{"compound": "clean Mo(110) surface", "system": "surface Mo atom (bonded to 10 Mo, and to 3 C of the adsorbate; 0.1 Å above the adsorbate-free surface's top heavy atom) beside intact adsorbed thiophene, coverage 0.89 per nm²", "method": "r2SCAN ΔSCF on r2SCAN+rVV10 geometries", "remark": "its lab check passed, but had no case like this; at best metastable, as a reacted form is lower", "core-level Mo 3d5/2 binding energy (from the Fermi level, calibrated to one measured line) [eV]": 227.81, "core-level Mo 3d5/2 binding-energy shift (relative to the substrate's own line) [eV]": -0.08, "initial-state part of the Mo 3d5/2 shift (relative to the substrate's own line) [eV]": -0.02, "final-state (screening) part of the Mo 3d5/2 shift (relative to the substrate's own line) [eV]": -0.06}